Simulation summary

reactant complex of the gas-phase abstraction Al(CH3CH(CH3)O)(CH3)2 + Br → Al(CH3CH(CH2)O)(CH3)2 + HBr, multiplicity: doublet by PW6B95-D3(BJ)//ωB97X-D3(BJ) (remark: not checked against measurements) => relative enthalpy at 298 K (vs. separated reactants) -130.1 kJ/mol
reactant complex of the gas-phase protolysis MoO2(acac)2 + CH3OH → MoO2(CH3O)(acac) + Hacac, singlet; Hacac: acetylacetone (enol), acac: acetylacetonate by r2SCAN-D4//ωB97X-D3(BJ) (remark: not checked against measurements) => relative enthalpy at 298 K (vs. separated reactants) -35.9 kJ/mol
product complex of the gas-phase ligand exchange NiH(tmeda)Cl + AlH3 → NiH2(tmeda) + AlH2Cl, triplet; tmeda: tetramethylethylenediamine by ωB97M-V//ωB97X-D3(BJ) (ωB97X-V for some structures) (remark: not checked against measurements; a ground state's spin is unsure) => relative enthalpy at 298 K (vs. separated reactants) -154.5 kJ/mol
reactant adduct in the vapor-phase protolysis step GaF3 + CH3CH2OH → Ga(CH3CH2O)F2 + HF, singlet state by PBE0-D3(BJ)//ωB97X-D3(BJ) (remark: not checked against measurements) => relative enthalpy at 298 K (vs. separated reactants) -123.5 kJ/mol